Calculated properties

amorphous La2Si2O7, reaction La-O + H2S → La-SH + H-O of one molecule with one La-O bond, at one 2.64 Å bond picked for a low transition state and for a low product, with the attacked La bonded to 9 O, and the leaving O to 3 La at angles of 95° and 138° to the bond
functional: r2SCAN+rVV10
remark: a learned potential made the glass; other bonds change too; the attacked bond doesn't fully break
zero-point correction to the transition-state energy (relative to the free gas and the empty glass): 0.08 eV
zero-point correction to the reaction energy (from the free gas and the empty glass): 0.15 eV

Ge(100)-(2×1):Cl with one Cl on each dimer atom, etch step Br(g) → Br (on the site's own Ge), with none of the surface's bonds parted (the first reaction of Br• near the Ge-Ge dimer bond of (*Ge)2(*GeCl)GeCl), cell area 1.28 nm²
functional: r2SCAN+rVV10
remark: its electronic state is in doubt; the etchant has already bound at the start; the saddle may be that of another motion; without the halogen atom's spin-orbit coupling
zero-point correction to the transition-state energy (relative to the separated reactants): 0.00 eV

vitreous HfO2, reaction Hf-O + H2S → Hf-SH + H-O of one molecule with one Hf-O bond, representative scissile bond of 2.01 Å, attacked Hf center 5-fold coordinated by O, departing O 3-fold by Hf, angled 104° and 137° from that bond
functional: r2SCAN+rVV10
remark: a learned potential made the glass; other bonds change too; the attacked bond doesn't fully break
zero-point correction to the transition-state energy (relative to the free gas and the empty glass): 0.09 eV
zero-point correction to the reaction energy (from the free gas and the empty glass): 0.20 eV